First-principles data

melt-quenched amorphous InGaZnO4 (quench rate 3 K/ps), O atom (bonded to 2 In, 1 Ga and 1 Zn; 3.55 Å from the defect) at interstitial H (charge -1; as a hydroxyl; nearest metals Ga at 2.4 Å, Zn at 2.6 Å, Ga at 2.6 Å, In at 2.7 Å and In at 2.9 Å)
functional: DFT-r2SCAN
remark: such values missed their lab check; a learned potential made the glass; metals trap two of the electrons, and in HSE06 such forms are almost never as stable as charge +1; includes a lasting rearrangement of the glass
¹⁷O quadrupolar coupling constant C_Q: -1.58 MHz
EFG asymmetry parameter η: 0.83